With PBEsol+DMFT, we obtain for orthorhombic CoPt3Ni2 in Cmmm, No. 65 a maximum dynamically screened moment of a d shell in the paramagnetic state of 1.276 μ_B, a max. instantaneous d moment of 1.799 μ_B and a quasiparticle mass renormalization of 2.123.

With PBEsol+DMFT, we obtain for rhombohedral HfZr2V2N5 in R-3m, No. 166 (remark: not the ground state) a maximum dynamically screened moment of a d shell in the paramagnetic state of 1.704 μ_B and a max. instantaneous d moment of 2.291 μ_B.

Calculations on Zn substituting for Mg in MgLaNi2P2 in P-3m1 (1 in 4) with PBEsol+DMFT yield a maximum dynamically screened moment of a d shell in the paramagnetic state of 0.058 μ_B and a max. instantaneous d moment of 0.953 μ_B.

With PBEsol+DMFT, we obtain for a (100) film of LaCoNiAs2 (about 8 Å thick, with Pr for the outermost La) a maximum dynamically screened moment of a d shell in the paramagnetic state of 0.462 μ_B, a max. instantaneous d moment of 1.444 μ_B and a quasiparticle mass renormalization of 1.386.

Calculations on tetragonal RhNi4Cu4 (1 0 0) in I4/mmm, No. 139 (7.6-Å-thick slab) with PBEsol+DMFT yield a maximum dynamically screened moment of a d shell in the paramagnetic state of 0.528 μ_B, a max. instantaneous d moment of 1.177 μ_B and a quasiparticle mass renormalization of 2.253.

With PBEsol+DMFT, we obtain for the point defect Sn_As in tetragonal PdAsO4 in I41md, No. 109 (substituted fraction x = 1/6) a maximum dynamically screened moment of a d shell in the paramagnetic state of 0.587 μ_B and a max. instantaneous d moment of 1.237 μ_B.

With PBEsol+DMFT, we obtain for Ta2VO6 in P42/mnm (remark: not the ground state) a maximum dynamically screened moment of a d shell in the paramagnetic state of 2.894 μ_B and a max. instantaneous d moment of 2.995 μ_B.

With PBEsol+DMFT, we obtain for gamma-MoC in P-6m2 a maximum dynamically screened moment of a d shell in the paramagnetic state of 0.014 μ_B and a max. instantaneous d moment of 1.709 μ_B.

With PBEsol+DMFT, we obtain for TaV3Te8 in P-6m2 a maximum dynamically screened moment of a d shell in the paramagnetic state of 0.934 μ_B and a max. instantaneous d moment of 2.084 μ_B.

Calculations on tetragonal Zr3Fe2Rh (1 1 0) in P4/mmm, No. 123 (9.0-Å-thick slab) with PBEsol+DMFT yield a maximum dynamically screened moment of a d shell in the paramagnetic state of 0.847 μ_B, a max. instantaneous d moment of 1.967 μ_B and a quasiparticle mass renormalization of 1.653.

Calculations on Zr substituting for Fe in FeB in Cmcm (1 in 12) with PBEsol+DMFT yield a maximum dynamically screened moment of a d shell in the paramagnetic state of 0.849 μ_B and a max. instantaneous d moment of 1.860 μ_B.

Calculations on trigonal Hf2VN3 in P-3m1, No. 164 with PBEsol+DMFT yield a maximum dynamically screened moment of a d shell in the paramagnetic state of 1.722 μ_B and a max. instantaneous d moment of 2.306 μ_B.